DFT results

We ran ωB97M-V/SMD//B3LYP-D4 on Si–H bond cleavage in the silicon cluster model SiH(SiH3)2-H by HF2⁻ in aqueous solution (4 additional explicit water molecules, 1 M etchant, associative mechanism) (remark: this method missed its lab check; the change with temperature is unreliable) and found that its largest free energy barrier at 80 °C measured from the reactants or any preceding minimum is 88.5 kJ/mol and its log10 of the Eyring rate constant per bond (s⁻¹) at 80 °C and 1 M etchant is -0.2. When substitutional Ti on the Si site (Ti_Si) in alpha-Si3N4 (Wyckoff position 6c, coordinated by 4 N at an average distance of 1.74 Å) is calculated with G0W0 from r2SCAN + r2SCAN relaxation energies (remark: less sure for a partly filled d or f shell; may be too deep; the host's gap may be too narrow; not converged with the cell's size; not checked against measurements), the E(1-/0) - E_VBM is 4.32 eV. We ran RPBE//r2SCAN+rVV10 on the reaction Ga* + 3 F* + DME(g) → Ga vacancy + GaF3(DME)(g) (DME = 1,2-dimethoxyethane) at a top Ga atom (originally bonded to 3 F and 2 O) on fluorinated β-Ga2O3(010), with 11.6 F per nm² (1.37 nm² cell) (remark: not checked against measurements; the surface is metastable, as it has a lower form) and found that its overall reaction energy per removed atom is 1.53 eV. We ran r2SCAN+rVV10 on atomic O adsorbed on a free monolayer of h-BN (adsorbate density 0.74 nm^-2) and found that its Bader charge on the adsorbate (net, positive for electron loss) is -0.85 e, its vacuum-level change caused by the adsorbate is 0.25 eV and its absolute net spin population of the adsorbate from Hirshfeld analysis is 0.00 μB. We ran PBEsol on HSE06 geometries on a Ge dangling bond (backed by two Si and one Ge) (charge +1; 1.7 Å into the Si0.5Ge0.5 from the interface; nearest its centre are Ge at 0.0 Å, Si at 2.4 Å and Ge at 2.4 Å) in a stack of SiO2 film on a relaxed Si0.5Ge0.5(001) substrate (remark: atoms' shifts narrowly missed their lab check; one small model of the interface; the alloy is an ordered stand-in) and found that its defect-induced initial-state ΔE_B(Ge 2p) for one atom at a distance of 0.0 Å from the defect center is 1.19 eV, its initial-state ΔBE(Si 2p) due to the defect (single atom, lower ΔBE of 2 site types 2.4 Å from defect center) is 0.48 eV, its defect-induced Si 2p BE shift without final-state effects (one atom 2.4 Å from the defect center, higher signed value of the 2 site types there) is 0.58 eV, its defect-induced initial-state ΔE_B(Ge 2p) for one atom at a distance of 2.4 Å from the defect center is 0.55 eV, its defect-induced initial-state ΔE_B(O 1s) for one atom at a distance of 3.1 Å from the defect center is 0.48 eV and its defect-induced initial-state ΔE_B(Ge 2p) for one atom at a distance of 3.1 Å from the defect center is 0.45 eV. We ran r2SCAN+rVV10 on wurtzite AlN with 16.7% La on the cation sublattice ((0001) epitaxial film, +3% biaxial strain, alloy modeled by one Al40La8N48 SQS) and found that its mass density ρ is 4.026 g/cm^3, its effective frequency of polar phonons polarized perpendicular to c is 484 cm^-1 and its effective frequency of polar phonons polarised along c is 458 cm^-1. We ran ωB97M-V/C-PCM//B3LYP-D4 on the aqueous cleavage of the Hf-O bond of Hf(OH)3-OAl(OH)2(H2O) (a cluster model of doped or mixed HfO2) by HF (3 further explicit waters, etchant at 1 mol/L, a path on which the metal first binds the new group) (remark: this method missed its lab check; the change with temperature is unreliable; the metal has fewer neighbors than in many solids, so may react far more easily than its film; the metal may hold too few waters; ωB97M-V's barriers on metals are below measured ones; forms with a further bridge, which can be much lower, were left out) and found that its log10 of the Eyring rate constant per bond (s⁻¹) at 80 °C and 1 M etchant is 3.6. When the gas-phase ion-pair formation e⁻ + SnMe(OMe)2 → Sn(OMe)2⁺ (rearranged) + CH3⁻ + e⁻ is calculated with PBE0-D3(BJ)//ωB97X-D3(BJ) (remark: not checked against measurements), the thermodynamic threshold (T = 0 K) is 9.14 eV. When the reaction Si2H6(g) → Si2H5* + H* (dissociative adsorption) at neighbouring atoms of two dimers in one row (bare Ge and bare Ge) on clean silicon (001) surface with a 2×1 reconstruction (cell cross-section 2.36 nm² parallel to the surface) is calculated with HSE06-D3(BJ)//r2SCAN+rVV10 (remark: not checked against measurements; a state with two lone dangling bonds may have a lower, spin-polarized form), the energy of the product relative to the separated reactants is -1.90 eV. When CO on S's site in free-standing monolayer 2H-MoS2 is calculated with HSE (remark: a lower bound, as the guest's own compounds aren't counted; not checked against measurements), the E_f (q = 0), Mo-rich, μ_C from graphite and μ_O from O2 gas is -0.03 eV and the E_f (q = 0), S-rich, μ_C from graphite and μ_O from O2 gas is 1.44 eV. When the gas-phase dissociative electron attachment e⁻ + Ru(dmae)2 → Ru(dmae)⁻ + dmae (dmae: 2-dimethylaminoethoxo) is calculated with r2SCAN-D4//ωB97X-D3(BJ) (remark: not checked against measurements; a ground state's spin is unsure), the thermodynamic threshold (T = 0 K) is 4.28 eV. When the reaction Sc(Me2amd)3* → Sc vacancy + Sc(Me2amd)3(g) (Me2amd = N,N'-dimethylacetamidinate) at a top Sc atom (originally bonded to 5 F) on (100) ScF3 at the fivefold site (simulation cell with a 1.62 nm² cross-section parallel to the surface) is calculated with r2SCAN+rVV10 (remark: not checked against measurements; a state may be metastable; includes a rearrangement of the surface; the vacancy's form may be peculiar to r2SCAN+rVV10), the etch product desorption energy is 4.55 eV.